rhombohedral Al2SeS in R3m, No. 160, atomically thin sheet, 2-layer / HSE03 (remark: doubtful) / ionisation energy 6.2 eV
monoclinic hafnium zirconate (010) surface in P2_1/m, No. 11, film 7.2 angstroms in thickness / LDA / ionisation energy 6.3 eV
tetragonal Pb4TeSSe2 (110) surface in P4mm, No. 99, film 6.1 angstroms in thickness / PBE / ionisation energy 4.3 eV
galena (lead monosulfide) in Fm-3m, No. 225, (001) slab, film 5.9 angstroms in thickness / PBE / ionisation energy 4.5 eV; vs lab value: PbS (Fm-3m): ionisation energy = 5 eV (photoemission threshold)
rhombohedral Cd3Hg2S4Se (11-20) surface in R3m, No. 160, film 4.2 angstroms in thickness / PBE / ionisation energy 5.8 eV
MgSiAs2 in Pna21, (010) surface, 8.4 Å film / PBE / ionisation energy 5.3 eV
rhombohedral K4BePAs (11-20) surface in R3m, No. 160, film 14.2 angstroms in thickness / PBE / ionisation energy 2.7 eV
GaS, sheet / optB86b-vdW / ionisation energy 6.4 eV
hexagonal PbZnSSe (10-10) surface in P6_3mc, No. 186, film 6.8 angstroms in thickness / r2SCAN / ionisation energy 5.6 eV
rhombohedral Cs3RbBr2I2 (10-10) surface in R-3m, No. 166, film 7.4 angstroms in thickness / PBEsol0 / ionisation energy 5.7 eV
monoclinic SnGeS2Se2 in Pm, No. 6, atomically thin sheet, 2-layer / LDA (remark: doubtful) / ionisation energy 5.9 eV
InGaPSb in P3m1, (11-20) surface, 8.5 Å film / r2SCAN / ionisation energy 5.0 eV
CdI2-type GeI2 in P-3m1, sheet, 2 layers / LDA / ionisation energy 6.2 eV
monoclinic ZrTiS4 (010) surface in P2_1/m, No. 11, film 3.7 angstroms in thickness / PBE / ionisation energy 6.3 eV
indium monoarsenide, thin film exposing the (110) face, with a thickness of about 13 Å / PBE / ionisation energy 4.9 eV
orthorhombic YScInN3 (010) surface in Imm2, No. 44, film 9.5 angstroms in thickness / PBE / ionisation energy 3.9 eV